Calculated properties

We ran PBEsol on Ru₂GeSn [P4/mmm] and found that its DOS within ~0.2 eV of EF is 0.233 states/eV per atom and its average vF is 5.802 10⁵ m/s. We ran HSE06 on As on the N site in pyrite-type GeN₂ [Pa-3] (As doping level: 12.5%) and found that its unit-cell parameter a is 4.911 Å, its average distance from the dopant site to its nearest neighbor is 1.826 Å and its relative change in volume per atom is 17.31 %. We ran r2SCAN on HfW₂TiO₈ [Immm] and found that its calculated bandgap energy is 0.0 eV. We ran PET-OMat-S (machine-learned potential) on La₄AuAg₂Ga [R-3m] and found that its V/N is 28 A^3/atom.